DFT results

formula, symmetry, system, theory, result
BaO6Cl2, Fdd2, "(010) surface, 13.3 Å film", r²SCAN, electron affinity 1.67 eV
(11-20)-oriented CdHgSSe surface, P3m1, t_film = 6.4 Å, LDA, surface energy 0.44 J/m²